Simulation summary

When gallium(III) sulfide [R3̄c] is calculated with r²SCAN0, the computed smallest direct gap is 2.752 eV. Measurements on Ga2S3 (Cc) find a band gap of 3.2 eV.